Within HSE06, ScZrTaO6 (scandium zirconium tantalum oxide) [P42nm] (at 20 GPa) is found to have a calculated smallest direct gap of 4.900 eV.

Within HSE06, Sr4GeSeBr2 [P2/m] is found to have a calculated smallest direct gap of 0.487 eV and a median optical excitation energy of 3.436 eV.

SrGe2I6 [C2/m] (+2% biaxial strain in the (001) plane, other dimensions held) was studied in mBEEF, where its calculated smallest direct gap equals 2.724 eV.

YScTl2Se4 (yttrium scandium thallium selenide) [P2/m] was studied in HSE06, where its calculated smallest direct gap equals 1.655 eV, its G_VRH equals 25.80 GPa, its Young's modulus (Voigt–Reuss–Hill average) equals 64.64 GPa, its VRH Poisson's ratio equals 0.253, its polycrystalline longitudinal sound velocity equals 3.483 km/s and its transverse elastic wave velocity in the polycrystal equals 2.003 km/s.